crystal & space group & theory & remark & calculated E_g [eV] \\
\hline
BaAg2CuF6 & P21/c & r2SCAN meta-GGA & - & 1.48 \\
Y4SnGeTe2 & I-4m2 & HSE06 hybrid DFT & - & 0.00 \\
PrMg2Ni9 & R-3m & r2SCAN meta-GGA & 4f levels left out & 0.00 \\
Ca2AuIn & P4/mmm & r2SCAN meta-GGA & - & 0.00 \\
Tl2CrCl5 & P4/mmm & HSE06 hybrid DFT & - & 2.60 \\
Y2NiAlO6 & P21/c & HSE06 hybrid DFT & - & 2.32 \\
Sr2Zn3InAl4 & P-4m2 & r2SCAN meta-GGA & - & 0.00 \\
BaCaReN3 & P63/mmc & HSE06 hybrid DFT & - & 3.31 \\